Simulation summary

Bi3AsTe6 (R3m) was studied in r2SCAN+rVV10, where its shear modulus equals 19 GPa and its Young's modulus equals 48 GPa.